DFT results

DFT (PBEsol) predicts that Ni₂Si₃Ti in R3m, no. 160 (on the lattice of VNi2Si3) has a density of states within about 0.2 eV of the Fermi level of 0.319 states/eV per atom.
HSE06+D3 predicts that 1T-PtS₂ has a lattice constant a of 3.534 Å, a density of 7.770 g/cm³, a mean distance to the nearest neighbour of 2.371 Å, a shortest distance from S to its first shell of neighbours of 2.371 Å and a longest distance from S to its first shell of neighbours of 2.371 Å. As measured, it has a = 3.54, c = 5.02 Å (CdI2 type (C6)) and a density of 7.66 g/cm³ (hexagonal, powder).
revTPSS predicts that LuAl2GaN4 in Cmmm has a formation energy of -1.01 eV per atom.
rVV10 gives C₁₂H₁₄MnN₄O₁₄ in P1̄, no. 2 a largest spin moment on one atom of 3.612 μB.
MS2 predicts that BaCu₂Ga₂Y in P3̄m1, no. 164 has a theoretical band gap of 0.00 eV.
SevenNet-l3i5 (machine-learned potential) predicts that Ir3Cu5 in P4mm has an elastic constant C44 of 82.91 GPa, a Poisson's ratio (Hill average) of 0.347, a longitudinal speed of sound in a polycrystal of 4.108 km/s, a transverse speed of sound in a polycrystal of 1.990 km/s and an elastic Debye temperature of 281.2 K.
r2SCAN meta-GGA predicts that SnTe in I4/mmm, no. 139 has a density of states within about 0.2 eV of the Fermi level of 0.158 states/eV per atom and a mean Fermi velocity of 4.773 10⁵ m/s.
HSE06 hybrid DFT predicts that Al₂Ta in Fddd, no. 70 has a formation energy of -0.12 eV per atom.
PET-OMat-S (machine-learned potential) predicts that Mo₂Ta in Fd3̄m, no. 227 (on the lattice of TaCr2) has a bulk modulus of 500 GPa.
rev-vdW-DF2 predicts that H₂SSe₃V₂ in R3m, no. 160 has a formation energy of -0.61 eV per atom.
RPA@r2SCAN predicts that AgLi₂Sc in Fm3̄m, no. 225 (remark: doubtful: it includes the strain energy of another functional's geometry) has a formation energy of 0.08 eV per atom.
r2SCAN meta-GGA predicts that B₂FePd in Imma, no. 74 (spins alternating (010) planes) (remark: doubtful: it includes the strain energy of another functional's geometry) has an energy relative to the ferromagnetic start of -74.65 meV per Fe atom.
r2SCAN+SOC gives Ir4CuAuZn6 in C2/m (C2/m order) a volume of 13.7 Å³ per atom.
r2SCAN meta-GGA predicts that Rb2Na2Pb4SbAs3 in Cm (-1% biaxial strain in the (001) plane) has a theoretical band gap of 0.53 eV.
rSCAN gives In₂O₃ in Cmc2₁, no. 36 (remark: doubtful: it includes the strain energy of another functional's geometry) a formation energy of -1.51 eV per atom. Experimentally, In2O3 (Ia-3) has a formation enthalpy of -930.9 kJ/mol (298 K).
MACE-MPA-0 (machine-learned potential) gives Fe₂NiSn in P4/mmm, no. 123 an elastic constant C44 of 85.14 GPa and a Poisson's ratio (Hill average) of 0.364.
DFT (PBEsol) predicts that C₅TiV₄ in R3̄m, no. 166 (at 3 GPa) has a density of states within about 0.2 eV of the Fermi level of 0.415 states/eV per atom.
r2SCAN meta-GGA gives PdAgSn4 in P4/mmm a density of states within about 0.2 eV of the Fermi level of 0.362 states/eV per atom, a shear modulus (Hill average) of 12.68 GPa, a Young's modulus (Hill average) of 36.00 GPa, an elastic constant C11 of 97.93 GPa, an elastic constant C12 of 64.48 GPa and an elastic constant C13 of 63.52 GPa.
GFN1-xTB (tight binding) gives 21R-CSi (+6.75% shear strain between [1-100] and [0001]) a hole mass (harmonic mean over directions) of 0.886 m_e, an energy relative to the unstrained cell of 18.80 meV/atom and a shear stress of 7.887 GPa. In the lab, unstrained CSi (4H, P63mc) shows a hole mass of 1 m_e (300 K).
LAK predicts that ZrWN2 in P-6 (-3% biaxial strain in the (0001) plane) has a density of states within about 0.4 eV of the Fermi level of 0.144 states/eV per atom.
MS-B86bl gives CeCs₂I₆ in Fm3̄m, no. 225 (remark: doubtful) a hole mass (harmonic mean over directions) of 1.583 m_e.
r2SCAN meta-GGA predicts that AgF₆TlV in F4̄3m, no. 216 (-1.5% biaxial strain in the (111) plane) has a theoretical band gap of 0.00 eV.
HSE12s predicts that Co₃NiTi₄ in Amm2, no. 38 has a theoretical band gap of 0.00 eV.
HSE06 hybrid DFT gives Cl₆KNaSr₂ in R3, no. 146 (-2.4% biaxial strain in the (10-10) plane) a volume of 30.9 Å³ per atom.
EAM (force field) predicts that AgPd₈ in I4/mmm, no. 139 has a shear modulus (Hill average) of 45.93 GPa, a Young's modulus (Hill average) of 127.2 GPa, an elastic constant C11 of 257.8 GPa, an elastic constant C12 of 125.2 GPa, an elastic constant C13 of 165.8 GPa and an elastic constant C33 of 219.3 GPa.
EAM (force field) gives Ti₂W₅ in C2/m, no. 12 (-0.8% uniaxial strain along [010]) an energy relative to the unstrained cell of 0.940 meV/atom and a uniaxial stress, positive in tension of -2.313 GPa.
DFT (PBEsol) predicts that AgAuGa₄La₂ in Amm2, no. 38 has a formation energy of -0.62 eV per atom.
mBEEF predicts that Cr₃N₄Nb₄W in Amm2, no. 38 has a density of states within about 0.4 eV of the Fermi level of 0.352 states/eV per atom.
SCAN+rVV10 predicts that Ni₄O₈Sr in R3̄m, no. 166 has a net magnetic moment of 0.15 μB per atom.
r2SCAN meta-GGA predicts that Cu₆NiZn in P4/mmm, no. 123 (+1.5% biaxial strain in the (001) plane) has a strain normal to the (001) plane of -2.192 %.
optB88-vdW predicts that ZrTiSe2S2 in P2/m (+1.5% biaxial strain in the (100) plane, other dimensions held) has a theoretical band gap of 0.26 eV.
r2SCAN+SOC gives Mo16AgAu in C2/m a density of states within about 0.4 eV of the Fermi level of 0.813 states/eV per atom.